First-principles data

When Cs<sub>4</sub>Nb<sub>20</sub>S<sub>41</sub> (R3m) is calculated with r²SCAN+rVV10, the magnetic moment per atom is 0.02 μB per atom.
We ran derived from HSE06, and from the study of a defect (r²SCAN+rVV10, against HSE06's band edges, with one trapped carrier's self-interaction removed) on lithium at the zinc position in Cs<sub>2</sub>CdZn<sub>5</sub>O<sub>7</sub> (Pmn2<sub>1</sub>) and found that its energy separation between the dopant's acceptor level and the closer band edge is 0.70 eV.
We ran r²SCAN on NaNbS<sub>2</sub> (P6<sub>3</sub>/mmc) and found that its density ρ is 4.20 g cm⁻³, its ΔE vs. competing phases is 6 meV/atom and its atomisation energy per atom is 4.78 eV atom⁻¹.
We ran r²SCAN+rVV10 on EuGe16Te31 (P1) and found that its density ρ is 5.46 g cm⁻³, its ΔE vs. competing phases is 53 meV/atom and its atomisation energy per atom is 3.10 eV atom⁻¹.
When ZnBe<sub>3</sub>Se<sub>4</sub> (I-42m) is calculated with DD-r²SCANH with spin-orbit coupling, the E<sub>g</sub>^dir − E<sub>g</sub> (DD-r2SCANH) is 0.00 eV.
When substitutional Ga on the Ge site in tetragonal AgInGeS4 (I-4, tetragonal) is calculated with the study of a defect (r²SCAN, along one configuration coordinate), the width of the acceptor-related luminescence band at room temperature is 0.20 eV.
When CdNiF6 (R-3) is calculated with HSE, the calculated band gap E<sub>g</sub> is 3.97 eV.
When the (11-21) surface of ordered Ta<sub>0.75</sub>Nb<sub>0.25</sub>N (P-62m) is calculated with r²SCAN, the surface energy per unit area is 2.68 J/m².
When Cs<sub>2</sub>Cd<sub>3</sub>S<sub>4</sub> (Ibam) is calculated with r²SCAN, the formation energy from the elements is -1.04 eV atom⁻¹.
When CaLaCoNiAl<sub>4</sub> (P2<sub>1</sub>/m) is calculated with r²SCAN, the magnetic moment per atom is 0.00 μB per atom.
When Zr<sub>7</sub>SnO<sub>16</sub> (P-1) is calculated with r²SCAN, the density ρ is 5.94 g cm⁻³, the ΔE vs. competing phases is 22 meV/atom and the atomisation energy per atom is 7.18 eV atom⁻¹.
We ran GGA-PBEsol on LaNi<sub>2</sub>In<sub>2</sub> (C2/m) and found that its B<sub>0</sub> is 87 GPa.
When PbTa<sub>2</sub>N<sub>2</sub>Cl<sub>6</sub> (C2/m) is calculated with r²SCAN+rVV10, the rigidity modulus is 21 GPa and the Young's modulus of elasticity is 51 GPa.
We ran r²SCAN on WFe<sub>4</sub>Pb<sub>2</sub> (Ibam) and found that its magnetic moment per atom is 0.00 μB per atom.
When Li4CuGa2SbS8 (P-42m) is calculated with r²SCAN+rVV10, the volume is 19.9 Å3/atom.
When BaLa2ZnTe5 (I4/mcm) is calculated with r²SCAN+rVV10, the B<sub>0</sub> is 44 GPa.